Calculated properties

Q: What does SOGGA give for the (11-20) surface of SnGe4S2Te3 (R3m) (6.1 Å film)?
A: The calculated lowest direct band-gap energy E_dir is 0.830 eV.

Task: estimate the DFT-r2SCAN result for Hg substituting for Cu (site 1 of 2) in triclinic Cu2InAlS3Se (P1, triclinic) (1/8 substitution).
Answer: substitution energy E_sub 1.79 eV

Q: What does rMS-RPBEl give for monoclinic InAuAs2 (C2/m, monoclinic)?
A: The DOS within ~0.2 eV of EF is 0.234 states/eV per atom and the average vF is 9.179 10⁵ m/s.

Task: estimate the DFT-PBEsol result for a neutral Si vacancy (next to 3 Ru and 6 Zr) in monoclinic ZrRuSi (Cc, monoclinic) (36 atoms per supercell, pure elements as reference).
Answer: formation energy E_f 4.01 eV